NH2NH on NH/Ir(111) at a precoverage of 3.9 NH/nm², surface cell area 1.03 nm² by rev-vdW-DF2 (remark: the layer has a lower arrangement that the search missed; the search may have missed a lower arrangement of the layer) -> minimum adsorbate–surface N–Ir distance 2.12 Å, internal N-H bond length of the adsorbate 1.03 Å, d(N–N) in the adsorbate 1.45 Å